DFT results

Task: estimate the r2SCAN result for CaYPt2In4 in Amm2.
Answer: plasma energy 4.34 eV, Fermi velocity v_F (rms) 6.24 ×10⁵ m/s, ρλ 17.3 ×10⁻¹⁶ Ω m², minimum plasma frequency 4.02 eV, maximum plasma frequency 4.68 eV and resistivity × MFP along the best axis 15.2 ×10⁻¹⁶ Ω m²

Task: estimate the r2SCAN result for CaSi3 in I4/mmm.
Answer: plasma energy 4.56 eV, Fermi velocity v_F (rms) 7.32 ×10⁵ m/s, ρλ 18.3 ×10⁻¹⁶ Ω m², minimum plasma frequency 2.91 eV, maximum plasma frequency 5.19 eV and resistivity × MFP along the best axis 14.3 ×10⁻¹⁶ Ω m²

Task: estimate the r2SCAN result for Y3Co2Ge7 in Cmmm.
Answer: plasma energy 3.80 eV, Fermi velocity v_F (rms) 4.50 ×10⁵ m/s, ρλ 16.3 ×10⁻¹⁶ Ω m², minimum plasma frequency 2.29 eV, maximum plasma frequency 4.53 eV and resistivity × MFP along the best axis 11.8 ×10⁻¹⁶ Ω m²

Task: estimate the r2SCAN result for Rh4Sn3As in Pm.
Answer: plasma energy 3.97 eV, Fermi velocity v_F (rms) 4.67 ×10⁵ m/s, ρλ 16.3 ×10⁻¹⁶ Ω m², minimum plasma frequency 2.29 eV, maximum plasma frequency 5.33 eV and resistivity × MFP along the best axis 10.2 ×10⁻¹⁶ Ω m²

Task: estimate the r2SCAN result for V3Cr2Ru in P4/mmm.
Answer: plasma energy 4.76 eV, Fermi velocity v_F (rms) 5.12 ×10⁵ m/s, ρλ 12.7 ×10⁻¹⁶ Ω m², minimum plasma frequency 4.26 eV, maximum plasma frequency 5.00 eV and resistivity × MFP along the best axis 11.7 ×10⁻¹⁶ Ω m²

Q: What does r2SCAN give for ZrCuAu in P-6m2?
A: The plasma energy is 4.95 eV, the Fermi velocity v_F (rms) is 5.23 ×10⁵ m/s, the ρλ is 11.3 ×10⁻¹⁶ Ω m², the minimum plasma frequency is 4.57 eV, the maximum plasma frequency is 5.62 eV and the resistivity × MFP along the best axis is 8.28 ×10⁻¹⁶ Ω m².

Q: What does r2SCAN give for HfTiP2 in P-3m1?
A: The plasma energy is 2.91 eV, the Fermi velocity v_F (rms) is 4.10 ×10⁵ m/s, the ρλ is 25.7 ×10⁻¹⁶ Ω m², the minimum plasma frequency is 2.09 eV, the maximum plasma frequency is 3.24 eV and the resistivity × MFP along the best axis is 21.4 ×10⁻¹⁶ Ω m².

Task: estimate the r2SCAN result for Nb3Ru in Cmcm.
Answer: plasma energy 5.36 eV, Fermi velocity v_F (rms) 5.52 ×10⁵ m/s, ρλ 10.4 ×10⁻¹⁶ Ω m², minimum plasma frequency 5.17 eV, maximum plasma frequency 5.58 eV and resistivity × MFP along the best axis 10.0 ×10⁻¹⁶ Ω m²

Q: What does r2SCAN give for Sc6AuP2Se3 in C2/m?
A: The plasma energy is 2.53 eV, the Fermi velocity v_F (rms) is 3.09 ×10⁵ m/s, the ρλ is 25.8 ×10⁻¹⁶ Ω m², the minimum plasma frequency is 2.00 eV, the maximum plasma frequency is 2.93 eV and the resistivity × MFP along the best axis is 20.6 ×10⁻¹⁶ Ω m².

Task: estimate the r2SCAN result for Mg2Pt3CuSi4 in P-4m2.
Answer: plasma energy 5.55 eV, Fermi velocity v_F (rms) 6.66 ×10⁵ m/s, ρλ 11.2 ×10⁻¹⁶ Ω m², minimum plasma frequency 5.32 eV, maximum plasma frequency 5.66 eV and resistivity × MFP along the best axis 10.4 ×10⁻¹⁶ Ω m²

Q: What does r2SCAN give for Ca3PtIn3Sn2 in P-62m?
A: The plasma energy is 3.22 eV, the Fermi velocity v_F (rms) is 6.22 ×10⁵ m/s, the ρλ is 31.3 ×10⁻¹⁶ Ω m², the minimum plasma frequency is 3.20 eV, the maximum plasma frequency is 3.22 eV and the resistivity × MFP along the best axis is 29.3 ×10⁻¹⁶ Ω m².

Q: What does r2SCAN give for Ba2CaPt2 in Immm?
A: The plasma energy is 3.27 eV, the Fermi velocity v_F (rms) is 5.16 ×10⁵ m/s, the ρλ is 24.7 ×10⁻¹⁶ Ω m², the minimum plasma frequency is 2.73 eV, the maximum plasma frequency is 3.69 eV and the resistivity × MFP along the best axis is 19.8 ×10⁻¹⁶ Ω m².

Task: estimate the r2SCAN result for UFe2Ni in P4/mmm.
Answer: plasma energy 4.45 eV, Fermi velocity v_F (rms) 3.50 ×10⁵ m/s, ρλ 11.0 ×10⁻¹⁶ Ω m², minimum plasma frequency 4.15 eV, maximum plasma frequency 4.59 eV and resistivity × MFP along the best axis 10.3 ×10⁻¹⁶ Ω m²

Q: What does r2SCAN give for Ta2PdPt9 in P4/mmm?
A: The plasma energy is 3.56 eV, the Fermi velocity v_F (rms) is 3.66 ×10⁵ m/s, the ρλ is 16.6 ×10⁻¹⁶ Ω m², the minimum plasma frequency is 2.30 eV, the maximum plasma frequency is 4.05 eV and the resistivity × MFP along the best axis is 13.7 ×10⁻¹⁶ Ω m².

Q: What does r2SCAN give for BaCuGa3 in Cmcm?
A: The plasma energy is 4.94 eV, the Fermi velocity v_F (rms) is 7.50 ×10⁵ m/s, the ρλ is 15.9 ×10⁻¹⁶ Ω m², the minimum plasma frequency is 4.38 eV, the maximum plasma frequency is 5.58 eV and the resistivity × MFP along the best axis is 12.7 ×10⁻¹⁶ Ω m².

Q: What does r2SCAN give for Ca2GaSn4 in I4/mmm?
A: The plasma energy is 5.35 eV, the Fermi velocity v_F (rms) is 7.27 ×10⁵ m/s, the ρλ is 14.0 ×10⁻¹⁶ Ω m², the minimum plasma frequency is 3.45 eV, the maximum plasma frequency is 6.08 eV and the resistivity × MFP along the best axis is 11.7 ×10⁻¹⁶ Ω m².